Computed values

Ti at the grain boundary of a Σ5 (001) twist bicrystal of fcc Cu, Cu-site substitution, solute areal density 1.56 nm⁻² by LDA + Landauer transport (remark: the same calculation in r2SCAN missed its lab check on pure metals' clean boundaries; what a magnetic solute adds depends strongly on the functional; the functionals differ on the solute's moment; may not be converged; its magnetic state is unsure) => spin-up channel area-specific resistance 0.842 fΩ m², AR_↓ 0.842 fΩ m²
(22-43) twin boundary of TaN with the WC structure by LDA + Landauer transport (remark: the same calculation in r2SCAN missed its lab check on pure metals' clean boundaries; sensitive to the cell, as the crystal has few channels; its magnetic state is unsure) => spin-up channel area-specific resistance 135 fΩ m², AR_↓ 135 fΩ m²
Ru-substituted Σ5 (210)[001] STGB (Al site) of CsCl-type RuAl, 0.84 solutes per nm² of boundary by LDA + Landauer transport (remark: the same calculation in r2SCAN missed its lab check on pure metals' clean boundaries; what a magnetic solute adds depends strongly on the functional; the functionals differ on the solute's moment; may not be converged; its magnetic state is unsure) => spin-up channel area-specific resistance 3.52 fΩ m², AR_↓ 3.52 fΩ m²
manganese at the symmetric [-111] tilt boundary Σ7 (321) of bcc molybdenum, Mo-site substitution, solute areal density 2.69 nm⁻² by LDA + Landauer transport (remark: the same calculation in r2SCAN missed its lab check on pure metals' clean boundaries; the solute changed the boundary's structure; the functionals differ widely on the added resistance; what a magnetic solute adds depends strongly on the functional; the functionals differ on the solute's moment; may not be converged; its magnetic state is unsure) => spin-up channel area-specific resistance 1.48 fΩ m², AR_↓ 1.48 fΩ m²
(31-44) twin boundary of HCP Ti by r2SCAN + Landauer transport (remark: this method missed its lab check; its magnetic state is unsure) => spin-up channel area-specific resistance 4.65 fΩ m², AR_↓ 5.41 fΩ m²
Mn substituting for Ni at the Σ9 (221)[1-10] symmetric tilt grain boundary in CsCl-type NiAl, 1.35 solute atoms per nm² by LDA + Landauer transport (remark: the same calculation in r2SCAN missed its lab check on pure metals' clean boundaries; a lower structure may exist; what a magnetic solute adds depends strongly on the functional; may not be converged) => spin-up channel area-specific resistance 1.98 fΩ m², AR_↓ 2.25 fΩ m²
Mn substituting for Sc at the Σ11 (113)[1-10] symmetric tilt grain boundary in L12 Al3Sc, 1.81 solute atoms per nm² by LDA + Landauer transport (remark: the same calculation in r2SCAN missed its lab check on pure metals' clean boundaries; what a magnetic solute adds depends strongly on the functional; may not be converged) => spin-up channel area-specific resistance 3.53 fΩ m², AR_↓ 3.27 fΩ m²